Calculated properties

- Cu6Co (space group R-3m): MEAM (force field) G_H 55.25 GPa, Hill-averaged Young's modulus 148.2 GPa, C11 250.1 GPa, C12 116.4 GPa, C13 101.2 GPa, C33 259.0 GPa
- AgScTe2 (space group R3m), (11-20) surface plane, d_slab = 8.4 Å: DFT (PBEsol) surface energy γ 0.4 J/m2
- LaZn2As2 (space group P-3m1): r2SCAN meta-GGA E_form -0.8 eV atom⁻¹
- RuAgKCl6 (space group P312): LAK (remark: doubtful: it includes the strain energy of another functional's geometry) E_form -1.2 eV atom⁻¹
- Sn2Ge2S3Se5 (space group P3m1), neutral Ge vacancy (next to 6 Se), 36-atom cell, from the pure elements: r2SCAN meta-GGA (remark: doubtful: it includes the strain energy of another functional's geometry) energy of formation 3.0 eV
- RbCsH2Cl4 (space group I422): HSE06 hybrid DFT E_form -1.3 eV atom⁻¹
- Ga3InP2As2 (space group P-4m2): r2SCAN meta-GGA lattice parameter a 3.998 angstrom, c-axis length 11.40 angstrom
- TiPt2 (space group Immm), (010) surface, 11.3 Å film: DFT-LDA DOS near E_F (about ±0.2 eV) 0.879 states/eV per atom